First-principles data

* AlInO6ScY in No. 146: DFT (LDA) (remark: doubtful) harmonic mean of the directional hole effective masses 1.625 m₀
* Al4As5Ga in No. 8, (010) facet, 6.0-Å-thick slab: DFT-PBEsol E_vac − E_CBM 5.10 eV
* GeSi2 in No. 74: MACE-MPA-0 (machine-learned potential) V/N 21.3 Å3/atom
* CuKMnS2 in No. 119, (100) facet, 3.9-Å-thick slab: DFT-PBEsol largest atomic spin magnetic moment 4.082 μ_B